| formula | space group | theory | result |
|---|---|---|---|
| Ba5Hf2N6 | P-1 | r²SCAN | average QTAIM atomic volume of Ba 27.0 Å^3; average QTAIM atomic volume of Hf 13.2 Å^3; average QTAIM atomic volume of N 19.8 Å^3 |
| Cu2 Hf3 Rh1 | Cmmm | r²SCAN | average QTAIM atomic volume of Hf 14.6 Å^3; average QTAIM atomic volume of Rh 22.3 Å^3; average QTAIM atomic volume of Cu 17.6 Å^3 |